Task: estimate the r2SCAN result for Br trapped at a vacancy of Au in AuAl2 (space group Fm-3m) (Br next to 8 Al).
Answer: Bader charge of Br -1.05 e and Bader volume of Br 30.4 Å³

Task: estimate the r2SCAN result for a Br$_{\mathrm{i}}$ center in cubic ZrN (space group Fm$\bar{3}$m) (stablest site, Br sits on N site and the ousted N moves off-lattice, Br surrounded by 4 N and 6 Zr atoms, host N shifted off lattice sites).
Answer: Bader charge of Br -0.83 e and Bader volume of Br 17.8 Å³

Q: What does r2SCAN on r2SCAN+rVV10 geometries give for a Br atom (bonded to Ta; Br-Ta 2.48 Å; one of 4 alike) of intact adsorbed TaBr5 on α-cristobalite SiO$_2$(101) surface with 4.9 single silanol groups per nm² (surface coverage 0.61 nm⁻²)?
A: The Bader charge of Br (ground state) is -0.47 e, the Bader charge of Br (with the core hole, counting its charge) is 0.11 e, the adsorbate's gain of Bader electrons with the core hole (which overstates the charge transfer) is 0.08 and the range of the initial-state Br 3d5/2 shifts over the like atoms (highest less lowest) is 0.11 eV.

Q: What does r2SCAN give for Br trapped at a vacancy of Ru in RuAl (space group Pm-3m) (Br next to 8 Al and 6 Ru)?
A: The Bader charge of Br is -0.80 e and the Bader volume of Br is 19.5 Å³.

Q: What does r2SCAN on r2SCAN+rVV10 geometries give for a Br atom (in BrSi; bonded to Si) of reacted SiBr4 (split into BrSi (on Mo) and 3 × Br (on Mo)) on bare Mo(110) surface (surface coverage 0.89 nm⁻²) (remark: other products may be lower)?
A: The Bader charge of Br (ground state) is -0.68 e.